HSE12s run on PbMn2O6 in P-31m, No. 162 (remark: not the ground state) finished: largest spin moment on one atom = 2.784 μB
PET-MAD-S 1.6 (machine-learned potential) run on Ti4C2AsSe in P-6m2 finished: energy of formation = -1.2 eV per atom